Calculations on BaIn6Sn [No. 123] with r2SCAN meta-GGA yield a DOS at the Fermi level of 0.39 per eV per atom.

With HSE06 hybrid DFT, we obtain for Sr2TaO3N [No. 71] a calculated band gap of 1.8 eV.

With r2SCAN meta-GGA, we obtain for W5Mo [No. 65] a CIE 1976 lightness of 80, an a* (CIELAB colour) of -2, a b* coordinate in CIELAB colour space of 3 and a chroma in the CIE L*a*b* colour space of 4.

Calculations on Ti4MnCo [P4/mmm] with r2SCAN meta-GGA yield a CIE 1976 lightness of 79, an a* (CIELAB colour) of -1, a b* coordinate in CIELAB colour space of 4 and a chroma in the CIE L*a*b* colour space of 4.